DFT results

crystal & case & method & remark & result \\
\hline
hydroxylated monoclinic HfO2(-111), with 2.3 terminal OH and 2.3 bridging OH per nm² & reaction C3H9OSi* + H* → C3H10OSi at a full inhibitor layer of (dimethylamino)trimethylsilane (bound by SiMe3(NMe2) + H* → SiC3H9* + C2H7N; 3.1 per nm²), 1.31 nm² cell & transition-state theory on rev-vdW-DF2//r2SCAN+rVV10 & r2SCAN+rVV10 missed its lab check on layers' densities and losses; a lower path may exist; the loss may only thin the layer & log10 of net reaction events per site per second at 150 °C, disregarding competing reactions 0.5; log10 of net reaction events per site per second at 250 °C, disregarding competing reactions 4.1; log10 of net reaction events per site per second at 350 °C, disregarding competing reactions 6.4; log10 of net reaction events per site per second at 450 °C, disregarding competing reactions 7.8 \\
amorphous SiO2 with 4.1 OH per nm² & reaction O-H* + MoO2Cl2 → O-MoO2Cl* + HCl at a full inhibitor layer of phenylphosphonic acid (bound by PhPO3H2 + OH* → PC6H6O3* + H2O; 3.4 per nm²), less one molecule per cell,, 1.45 nm² cell, gas at 10 Pa & transition-state theory on optB88-vdW//r2SCAN+rVV10 & not checked against measurements; one patch of a glass that a learned potential made; the slab has a lower form; with estimated vibrations & log10 of net reaction events per site per second at 250 °C, disregarding competing reactions -1.7; log10 of net reaction events per site per second at 400 °C, disregarding competing reactions -1.4; log10 of net reaction events per site per second at 550 °C, disregarding competing reactions -1.3 \\